DFT results

r2SCAN+rVV10 gives BiSc2AlTe5 (P3m1) an E_f of -0.91 eV atom⁻¹.
r2SCAN+rVV10 predicts that V2TiS7 (P21/m, monoclinic) has a volume of 18.7 Å^3/atom.
r2SCAN gives the (101) surface of Cr2CoP3 (Pnma) an electron work function of 4.77 eV.
the RPA on the volume (on r2SCAN's orbitals) gives Sn3Co2Mn (Cmmm, orthorhombic) a RPA equilibrium volume of 17.56 Å^3/atom.
r2SCAN gives CaAl2P2Te (R3m) a theoretical bandgap of 0.35 eV.
r2SCAN predicts that VAu2N (Imm2) has an E_f of -0.56 eV atom⁻¹.
r2SCAN+DMFT at 600 K with J = 0.3 eV and a fixed double counting, paramagnetic predicts that VHgTe2 (P63/mmc, hexagonal) (j: 0.3, double counting: fixed, bands: r2scan, kelvin: 600) has a DMFT bandgap E_g in the PM phase of 0.0 eV, a mass renormalisation factor within DMFT of 1.43, a DMFT electronic specific heat coefficient per formula unit of 15.3 mJ/(mol K²), a largest persistent on-site moment along one axis in the paramagnetic DMFT solution of 0.45 μ_B and a largest equal-time local moment ⟨m_z²⟩^(1/2) from dynamical mean-field theory (DMFT) of 1.72 μ_B.
r2SCAN+rVV10 gives TaInS4 (P1, triclinic) a mass density of 5.20 g/cm³, a decomposition energy (negative if stable) of 47 meV atom⁻¹, a crystal binding energy relative to isolated atoms of 4.78 eV atom⁻¹ and a density of states at the Fermi level of 0.11 per eV per atom.
r2SCAN+rVV10 predicts that FeHfAs2 (P4/nmm, tetragonal) (remark: the magnetic order is undecided) has a magnetic moment of 0.00 μB/atom.
r2SCAN gives RhAl3O6 (R3, rhombohedral) a mass density of 5.14 g/cm³, a decomposition energy (negative if stable) of 51 meV atom⁻¹ and a crystal binding energy relative to isolated atoms of 5.99 eV atom⁻¹.
the RPA on formation and cohesion (on r2SCAN's orbitals) predicts that Ti3W5Ru2 (P4/mmm) (remark: from hcp Ti) has a formation energy in the random phase approximation of -0.31 eV atom⁻¹.
r2SCAN+U gives WTlO3 (I41/a, tetragonal) a mass density of 9.78 g/cm³, a decomposition energy (negative if stable) of 41 meV atom⁻¹ and a density of states at the Fermi level of 0.18 per eV per atom.
r2SCAN gives Bi3RhCa3 (P-6m2, hexagonal) a mass density of 7.06 g/cm³ and a crystal binding energy relative to isolated atoms of 3.42 eV atom⁻¹.
HSE06 predicts that GaAsSe (Pm, monoclinic) has a theoretical lowest direct bandgap of 1.80 eV.
HSE06 predicts that MnIn2AlO6 (P-6m2) has a theoretical bandgap of 2.24 eV.
r2SCAN gives InWO3 (P-1) a volume of 13.6 Å^3/atom.